## Ni-Au-Ag-Pb compound Ni3Au2AgPb2 [Amm2]
OFR2 results
remark: doubtful: it includes the strain energy of another functional's geometry
E_form: 0.20 eV per atom

## Cu2CdGeTe4 [Ama2]
SOGGA11 results
remark: doubtful: it includes the strain energy of another functional's geometry
E_form: -0.09 eV per atom

## ordered YP0.8Sb0.2 [R-3m]
PBEsol results
E_form: -1.57 eV per atom

## W3InO9 (tungsten indium oxide) [P6mm]
r²SCAN results
E_form: -2.17 eV per atom

## Ti3HfSSe7 [Cm]
HSE06 results
remark: doubtful: it includes the strain energy of another functional's geometry
E_form: -1.36 eV per atom

## HfW2S8 (hafnium tungsten sulfide) [P-3m1]
rev-vdW-DF2 results
E_form: -0.60 eV per atom

## Mg3AlN3 (magnesium aluminum nitride) [P63/mmc]
PET-OMat-S (machine-learned potential) results
E_form: -0.64 eV per atom

## Hf4Ga2GeC [P-3m1]
r²SCAN results
E_form: -0.56 eV per atom

## V-Ga compound V2Ga [Cmcm]
r2SCAN+D3(BJ)-ATM results
remark: doubtful: the cells may differ in a second way, such as a distortion that only some of them made, so their differences needn't come from the stated change
E_form: -0.24 eV per atom

## InBi2Se4 [R-3m]
rVV10 results
E_form: -0.38 eV per atom

## Co-Ag-Al compound Co2Ag3Al3 [P4/mmm]
HSE06 results
remark: doubtful
E_form: -0.11 eV per atom

## Cd3Hg2S4Se [I-4m2]
revTPSS results
remark: doubtful: it includes the strain energy of another functional's geometry
E_form: -0.38 eV per atom

## HfTiGa4Al6 [I-42m]
r2SCAN+D3(BJ)-ATM results
E_form: -0.23 eV per atom

## Mg-Zr-Ir-Al compound MgZrIrAl [F-43m]
r²SCAN results
E_form: -0.75 eV per atom

## MgNi2Al [P4/mmm]
HSE06 results
E_form: -0.47 eV per atom

## NbMo3 [Immm]
HSE06 results
E_form: -0.10 eV per atom

## WAlSe4 (tungsten aluminum selenide) [Pmmm]
r²SCAN results
E_form: -0.37 eV per atom

## Ti3As (titanium arsenide) [Pm-3n]
r²SCAN results
E_form: -0.55 eV per atom

## Pt-Pd-Fe compound Pt2PdFe3 [P3m1]
r²SCAN results
E_form: -0.12 eV per atom

## ZnPb4Te2Se3 [Cm]
WC results
remark: doubtful: it includes the strain energy of another functional's geometry
E_form: -0.42 eV per atom

## WCoNi2 [I4/mmm]
PBEsol results
E_form: -0.10 eV per atom

## Lu-Co compound LuCo [R-3m]
PBEsol results
E_form: 0.20 eV per atom

## BaHfP2 (barium hafnium phosphide) [R-3m]
SCAN+rVV10 results
E_form: -1.28 eV per atom

## Mg-Hf-Ti-Pd compound Mg3HfTi2Pd6 [Cmmm]
HSE06 results
remark: doubtful: it includes the strain energy of another functional's geometry
E_form: -0.76 eV per atom

## NTe [Cmcm], initial space group P21/c
MACE-MPA-0 (machine-learned potential) results
remark: doubtful: it includes the strain energy of another functional's geometry
E_form: 0.87 eV per atom

## ordered Co3Al2.5Ga1.5 [Pm], Pm-type order, 50% pairs of dissimilar atoms
HSE06 results
remark: doubtful: it includes the strain energy of another functional's geometry
E_form: -0.20 eV per atom

## W-Ir-Rh-Al compound W4IrRhAl6 [P-3m1]
LDA results
remark: doubtful: it includes the strain energy of another functional's geometry
E_form: -0.31 eV per atom

## C14H10N4Se4 [P-1]
rVV10 results
E_form: 0.09 eV per atom

## CoPdHf3Si4 (cobalt palladium hafnium silicide) [Cm]
r²SCAN results
E_form: -0.72 eV per atom

## Fe8Co4SnGe3 [P-43m]
PBEsol results
E_form: -0.14 eV per atom

## KCdBiBr6 (potassium cadmium bismuth bromide) [P312]
PET-OMAD-S (machine-learned potential) results
E_form: -1.13 eV per atom

## ordered Zr0.25Ti0.75Se2 [R-3m]
rev-vdW-DF2 results
E_form: -1.18 eV per atom